Simulation summary

Calculations on zirconium chloride (ZrCl4) (space group P2/c) with a calculation of effective masses (r2SCAN on HSE06+D3's structure, without spin-orbit coupling) yield a lightest principal electron mass of 3.13 m_e, an electron effective mass in the heaviest direction of 6.39 m_e, an electron density-of-states effective mass of 7.09 m_e, an interband spacing to the next-higher band at the electron band edge of 0.08 eV, a closest approach in energy of the next band to the lowest conduction band in the vicinity of the CBM of 0.00 eV and an average hole effective mass of 2.70 m_e.
Calculations on B4SeS3 (space group P3m1) with r²SCAN yield a lightest principal electron mass of 0.31 m_e, an electron density-of-states effective mass of 3.38 m_e, an interband spacing to the next-higher band at the electron band edge of 0.34 eV, a closest approach in energy of the next band to the lowest conduction band in the vicinity of the CBM of 0.26 eV, a hole effective mass in the lightest direction of 0.32 m_e and a hole effective mass in the heaviest direction of 2.29 m_e.
Calculations on KAuS (space group Cmcm) with a calculation of effective masses (r2SCAN on HSE06's structure, without spin-orbit coupling) yield a lightest principal electron mass of 0.44 m_e, an electron effective mass in the heaviest direction of 1.62 m_e, an electron density-of-states effective mass of 1.45 m_e, an interband spacing to the next-higher band at the electron band edge of 0.53 eV, a closest approach in energy of the next band to the lowest conduction band in the vicinity of the CBM of 0.08 eV and an average hole effective mass of 1.14 m_e.
Calculations on Ca3FeAs3 (space group Pnma) with r²SCAN yield a lightest principal electron mass of 0.84 m_e, an electron effective mass in the heaviest direction of 40.75 m_e, an electron density-of-states effective mass of 6.46 m_e, an interband spacing to the next-higher band at the electron band edge of 0.00 eV, a closest approach in energy of the next band to the lowest conduction band in the vicinity of the CBM of 0.00 eV and an abs(E_c↑ − E_c↓) of 0.00 eV.
Calculations on SnAsI (space group Pnma) with r²SCAN yield a lightest principal electron mass of 0.24 m_e, an electron effective mass in the heaviest direction of 0.61 m_e, an electron density-of-states effective mass of 0.35 m_e, an interband spacing to the next-higher band at the electron band edge of 0.44 eV, a closest approach in energy of the next band to the lowest conduction band in the vicinity of the CBM of 0.12 eV and an abs(E_c↑ − E_c↓) of 0.00 eV.
With r2SCAN+rVV10, we obtain for LuAgMgCl6 (space group P312) a lightest principal electron mass of 0.42 m_e, an electron effective mass in the heaviest direction of 0.77 m_e, an electron density-of-states effective mass of 0.50 m_e, an interband spacing to the next-higher band at the electron band edge of 0.71 eV, a closest approach in energy of the next band to the lowest conduction band in the vicinity of the CBM of 0.60 eV and a hole effective mass in the lightest direction of 2.31 m_e.
With r²SCAN, we obtain for sodium metathioantimonite (NaSbS2) (space group Pm) a lightest principal electron mass of 0.10 m_e, an electron effective mass in the heaviest direction of 1.15 m_e, an electron density-of-states effective mass of 0.35 m_e, an interband spacing to the next-higher band at the electron band edge of 1.36 eV, a closest approach in energy of the next band to the lowest conduction band in the vicinity of the CBM of 1.05 eV and a hole effective mass in the lightest direction of 0.12 m_e.
Calculations on Mg2AsI (space group R-3m) with r²SCAN yield a lightest principal electron mass of 0.343 m_e, an electron effective mass in the heaviest direction of 1.745 m_e, an electron density-of-states effective mass of 2.029 m_e, an interband spacing to the next-higher band at the electron band edge of 0.14 eV, a hole effective mass in the lightest direction of 0.912 m_e and a hole effective mass in the heaviest direction of 12.175 m_e.